La5Y3O12 (#24) was studied in HSE06, where its net spin moment equals 0.0 μB/atom. Within r²SCAN, ZrTiTaWN5 (#160) is found to have a net spin moment of 0.0 μB/atom. Within HSE06, Cu3VO4 (#15) is found to have a net spin moment of 0.0 μB/atom. YIn3N4 (I-42m) was studied in HSE06+D3, where its net spin moment equals 0.0 μB/atom. Within r²SCAN, Mo4Al3B4 (#71) is found to have a net spin moment of 0.0 μB/atom. Within r²SCAN, Hf8HgZn2C6Bi (#25) is found to have a net spin moment of 0.0 μB/atom. LaPd7 (#194) was studied in r²SCAN, where its net spin moment equals 0.0 μB/atom. chalcopyrite CuGaTe2 was studied in HSE06+D3, where its net spin moment equals 0.0 μB/atom. Within r²SCAN, Tb4WGa12 (#229) (remark: 4f moments left out) is found to have a net spin moment of 0.0 μB/atom. Zn18GaHf5Zr15N40 (#1) was studied in r²SCAN, where its net spin moment equals 0.0 μB/atom. Within r²SCAN+rVV10, Cs2Sc6Te9 (#189) is found to have a net spin moment of 0.0 μB/atom. Within r²SCAN, Hg3Sc7N6 (#164) is found to have a net spin moment of 0.0 μB/atom. Within r²SCAN+rVV10, Rb2Li2SeS (#99) is found to have a net spin moment of 0.0 μB/atom. Within r²SCAN, Ba3Ga2N4 (#52) is found to have a net spin moment of 0.0 μB/atom. Within r²SCAN+rVV10, Zn15SiSe6S10 (#160) is found to have a net spin moment of 0.0 μB/atom. Within r²SCAN+rVV10, AgBiTe2 (#166) is found to have a net spin moment of 0.0 μB/atom. Within r²SCAN+rVV10, RbTaNb2O8 (#36) is found to have a net spin moment of 0.0 μB/atom. Ca5Ir3O12 (#189) was studied in r²SCAN (remark: the magnetic order is undecided), where its net spin moment equals 0.1 μB/atom. GdTeBr (#62) was studied in r²SCAN+rVV10, where its net spin moment equals 0.0 μB/atom. Within r²SCAN, Y4Hf6Ga2N5 (#12) is found to have a net spin moment of 0.0 μB/atom. Sc4HfN5 (#139) was studied in r²SCAN, where its net spin moment equals 0.0 μB/atom. Pd4Pt4Bi (I4/mmm) was studied in r²SCAN+rVV10, where its net spin moment equals 0.0 μB/atom. La2GeSi3 (#44) was studied in r²SCAN, where its net spin moment equals 0.0 μB/atom. Sn2GeO4 (#135) was studied in r²SCAN, where its net spin moment equals 0.0 μB/atom.